When the Al_5 cluster on α-cristobalite SiO2(101) (2.4 OSiMe3/nm², 2.4 OH/nm²) (before reaction with the surface) is calculated with rev-vdW-DF2 (remark: the same calculation in r2SCAN+rVV10 missed its lab check; may include a change of the surface itself; an atom lies within the surface; rests on an intact structure that is metastable against reacting with the surface; the flat form isn't level), the energy of the heaped or upright form less the flat-lying form is -0.35 eV.
When Ni_2 on single-layer MoTe2 (before reaction with the surface) is calculated with HSE06+D3(BJ)//r2SCAN+rVV10 (remark: the same calculation in r2SCAN+rVV10 missed its lab check; an atom lies within the surface; rests on an intact structure that is metastable against reacting with the surface; the flat form isn't level), the energy of the heaped or upright form less the flat-lying form is 0.05 eV.
When an adsorbed Zn4 cluster on otherwise adsorbate-free wurtzite ZnO(10-10) (before reaction with the surface) is calculated with r2SCAN+rVV10 (remark: this method missed its lab check; the flat form isn't level), the energy of the heaped or upright form less the flat-lying form is -0.30 eV.
When Re_5 on single-layer MoSe2 (before reaction with the surface) is calculated with GGA-PBEsol (remark: the same calculation in r2SCAN+rVV10 missed its lab check), the energy of the heaped or upright form less the flat-lying form is -2.29 eV.
We ran rev-vdW-DF2 on a 4-atom Ni cluster on β-Si3N4(10-10) with 4.5 NH2 and 4.5 NH per nm² (before reaction with the surface) (remark: the same calculation in r2SCAN+rVV10 missed its lab check; an atom lies within the surface; a lower flat form between the capping groups may have been missed) and found that its energy of the heaped or upright form less the flat-lying form is -0.41 eV.
When cluster of 4 Pd atoms on Ir(111) (before reaction with the surface) is calculated with RPBE (remark: the same calculation in r2SCAN+rVV10 missed its lab check), the energy of the heaped or upright form less the flat-lying form is 1.18 eV.